{"formula": "Ta₄CoSi", "sg": "P4/mcc", "xc": "r²SCAN+rVV10, for the best-conducting or the mean polarisation", "energy of the lowest-lying plasmon mode for the most conducting or the mean polarization [eV]": 21.41}
{"formula": "ordered LiCd₀.₅Zn₀.₅", "sg": "F-43m", "xc": "r²SCAN+rVV10", "minimum plasma frequency over polarization directions [eV]": 7.81, "solar absorption efficiency of a flat surface [%]": 16, "plasmonic quality factor −ε_1/ε_2 at 555 nm": 4.99, "reflectance at 555 nm [%]": 89, "luminous transmittance in daylight (10 nm film) [%]": 62, "variation of reflectance R with polarisation at 555 nm [points]": 0}
{"formula": "barium gallate", "sg": "Ama2", "xc": "r2SCAN", "magnetization M [μB/atom]": 0.00}
{"formula": "KVTeO₆", "sg": "C2", "xc": "r2SCAN", "remark": "without LO-TO splitting", "highest Γ-point phonon frequency [cm-1]": 972}
{"formula": "Zr3S2", "sg": "R32", "xc": "r2SCAN", "volume [Å³ per atom]": 20.2}
{"formula": "LiAgI₂", "sg": "P-4m2", "xc": "r2SCAN", "optical dielectric constant calculated with r2SCAN": 3.81}
{"formula": "Ba₃PI₃", "sg": "R3m", "xc": "r²SCAN+rVV10", "magnetization M [μB/atom]": 0.00}
{"formula": "ordered PrMg₀.₅Hg₁.₅Au₂", "sg": "R-3m", "xc": "r2SCAN", "E_form [eV per atom]": -0.58}